Simulation summary

Cd2Se2TeZn (space group I-4m2, No. 119) / HSEsol / calculated electronic band gap 1.29 eV